Computed values

SiBr(CH₃)₂(ads) on W(110) / rev-vdW-DF2 (remark: some starts fell apart, so it may be short-lived) / shortest bond from adsorbate Br to surface W 2.68 Å / C-Si bond length within the adsorbate 1.91 Å / Si-Br bond length within the adsorbate 2.69 Å